According to HSE06, a Cl_C center in 4H-silicon carbide (space group P6₃mc, #186) (4H polytype, charge 0, spin 1/2, on the hexagonal site of C, about Cs symmetry, nucleus: Cl with 3 Si at 2.20 to 2.51 Å, part of the defect, 2.51 Å from the atom with the most spin) has a quadrupole coupling eQVzz/h of ³⁵Cl of 19.9 MHz, a field-gradient asymmetry η of 0.82, a net spin on the atom (in its Voronoi cell) of 0.017 electrons, a net s spin on the atom (in its PAW sphere) of 0.004 electrons, a net p spin on the atom (in its PAW sphere) of 0.008 electrons and a net d spin on the atom (in its PAW sphere) of 0.001 electrons. At the DD-PBE0 on HSE06 geometries level, a Cl_O center in monoclinic zirconia (charge 0, spin 1/2, on the O site with 3 Zr at a mean 2.09 Å, about C1 symmetry, nucleus: Cl with 3 Zr at 2.44 to 2.60 Å and 3 O at 2.64 to 2.71 Å, part of the defect, 2.44 Å from the atom with the most spin) shows a quadrupole coupling eQVzz/h of ³⁵Cl of 10.1 MHz and a net spin on the atom (in its Voronoi cell) of 0.015 electrons. According to DD-PBE0 on HSE06 geometries, Cl on N's site in wurtzite AlN (space group P63mc) (charge -1, spin 1/2, about Cs symmetry, nucleus: Cl with 4 Al at 2.10 to 2.36 Å, part of the defect, 2.31 Å from the atom with the most spin) (remark: the sign means little, as η is near 1) has a quadrupole coupling eQVzz/h of ³⁵Cl of -2.08 MHz.